We ran HSE06 on a V_O–N pair near the amorphous SiO2/β-Ga2O3(-201) heterointerface (1.0 Å into β-Ga2O3 from interface 1) (remark: one site in one model; shallow levels aren't counted; the passivant doesn't stay bonded at the defect; includes a wider rearrangement of the stack; probably a metastable form; a more oxidized form may be more stable; its depth differs with its charge) and found that its stable charge state q for EF at conduction-band minimum of β-Ga2O3 is -1 e.